At the PBE0 level, ordered Mg1.5Zn0.5VO4 (space group #166) shows a net magnetization of 0.14 μB per atom.